KNaZrSe3 in #15
functional: r2SCAN+rVV10
splitting of the top two valence bands: 0.01 eV